BaMn2P2 in I4/mmm, no. 139 by DFT (r2SCAN) -> density 4.82 g/cm³, energy above competing phases -225 meV/atom, cohesive energy 4.10 eV/atom
NbNS in Pmmn, no. 59 by r²SCAN+rVV10 -> density 4.45 g/cm³, cohesive energy 5.94 eV/atom
LiAsP2O7 in P-1, no. 2 by DFT (r2SCAN) -> density 2.73 g/cm³, energy above competing phases 61 meV/atom, cohesive energy 4.91 eV/atom
PbI2 (lead iodide) in P2_1/m, no. 11 by r²SCAN+rVV10 -> density 6.30 g/cm³, energy above competing phases 18 meV/atom, cohesive energy 2.72 eV/atom [lab value: PbI2 (2H, P-3m1): density 6.16 g/cm³; PbI2 (P-3m1): cohesive energy 1.97 eV per atom]
KBr3 (potassium tribromide) in Pnnm, no. 58 by r²SCAN+rVV10 -> density 3.46 g/cm³, energy above competing phases 15 meV/atom, cohesive energy 2.36 eV/atom
Ba4Sb6Te9S4 in C2/m by DFT (r2SCAN) -> density 5.06 g/cm³, cohesive energy 3.28 eV/atom
Cu2Al3 in P-3m1 by r²SCAN+rVV10 -> density 4.79 g/cm³, energy above competing phases 28 meV/atom, cohesive energy 4.08 eV/atom, states at Fermi level 0.19 per eV per atom
Ca4Ga2N3H in P4mm, no. 99 by r²SCAN+rVV10 -> density 3.69 g/cm³, energy above competing phases 70 meV/atom, cohesive energy 4.03 eV/atom, states at Fermi level 0.17 per eV per atom
TlSn2I5 in I4/mcm by r²SCAN+rVV10 -> density 6.06 g/cm³, energy above competing phases 4 meV/atom, cohesive energy 2.64 eV/atom [lab value: density 6.1 g/cm³]
TiNbRhH2 in P4/nmm, no. 129 by DFT (r2SCAN) -> density 7.75 g/cm³, energy above competing phases 40 meV/atom, cohesive energy 4.73 eV/atom, states at Fermi level 0.45 per eV per atom
La2RuC in R-3m, no. 166 by DFT (r2SCAN) -> density 7.46 g/cm³, energy above competing phases 519 meV/atom, cohesive energy 5.27 eV/atom, states at Fermi level 0.74 per eV per atom
NdPaO4 in P4/mmm by DFT (r2SCAN) -> density 8.91 g/cm³, energy above competing phases 28 meV/atom
YPd2Si2 in I4/mmm, no. 139 by DFT (r2SCAN) -> density 6.98 g/cm³, states at Fermi level 0.43 per eV per atom
PbGa2GeS6 in P1, no. 1 by r²SCAN+rVV10 -> density 4.36 g/cm³, energy above competing phases 24 meV/atom, cohesive energy 3.84 eV/atom [lab value: PbGa2GeS6 (orthorhombic, Fdd2): density 4.26 g/cm³ (calculated from X-ray cell)]
Ca4P2I in R-3m, no. 166 by DFT (r2SCAN) -> density 2.58 g/cm³, energy above competing phases 50 meV/atom, cohesive energy 3.71 eV/atom, states at Fermi level 0.19 per eV per atom
Ru2P (diruthenium phosphide) in Fm-3m, no. 225 by DFT (PBEsol) -> density 9.36 g/cm³, states at Fermi level 1.19 per eV per atom [lab value: Ru2P (Pnma): density 9.855 g/cm³ (x-ray)]